Simulation summary

Task: estimate the DFT (r2SCAN) result for an In atom (with a share of the trapped electrons; neighbours O at 2.11, 2.12, 2.19 and 2.36 Å; nearest metal In at 3.07 Å; 1.75 Å from the defect) at an O vacancy (charge 0; the missing O was bonded to 3 In and 1 Ga; nearest metals In at 1.8 Å, In at 2.0 Å, In at 2.2 Å, Ga at 2.4 Å and Ga at 3.3 Å) in amorphous InGaZnO4 (remark: a learned potential made the glass).
Answer: Δn_s in the atomic sphere relative to the same atom without the defect 0.08